DFT results

We ran r²SCAN, Reuss's bound at 300 K on MgBe2N2 (P-3m1) and found that its bulk modulus in the Reuss approximation at T = 300 K from the r2SCAN meta-GGA is 187.0 GPa.
We ran r²SCAN, Reuss's bound at 300 K on K<sub>2</sub>LaSb<sub>3</sub>O<sub>10</sub> (P23, No. 195) and found that its bulk modulus in the Reuss approximation at T = 300 K from the r2SCAN meta-GGA is 100.2 GPa.
We ran r²SCAN, Reuss's bound at 300 K on BaCa7W8O32 (P-4) and found that its bulk modulus in the Reuss approximation at T = 300 K from the r2SCAN meta-GGA is 73.6 GPa.
When Na<sub>2</sub>GeO<sub>3</sub> (sodium germanate) (Cmc2<sub>1</sub>, No. 36) is calculated with r²SCAN, Reuss's bound at 300 K, the bulk modulus in the Reuss approximation at T = 300 K from the r2SCAN meta-GGA is 55.5 GPa.
We ran r²SCAN+rVV10, Reuss's bound at 300 K on PbGd<sub>4</sub>Se<sub>3</sub> (I4/mmm, No. 139) and found that its bulk modulus in the Reuss approximation at T = 300 K from the r2SCAN meta-GGA is 69.4 GPa.
When Sc<sub>2</sub>Ir<sub>3</sub>Al<sub>9</sub> (C2/c, No. 15) is calculated with r²SCAN, Reuss's bound at 300 K, the bulk modulus in the Reuss approximation at T = 300 K from the r2SCAN meta-GGA is 139.3 GPa.
We ran r²SCAN, Reuss's bound at 300 K on ScWMo<sub>2</sub> (P4/nmm, No. 129) and found that its bulk modulus in the Reuss approximation at T = 300 K from the r2SCAN meta-GGA is 138.3 GPa.
We ran r²SCAN, Reuss's bound at 300 K on Na<sub>2</sub>PtCuAl<sub>4</sub>Ge<sub>2</sub> (I4/mmm, No. 139) and found that its bulk modulus in the Reuss approximation at T = 300 K from the r2SCAN meta-GGA is 49.2 GPa.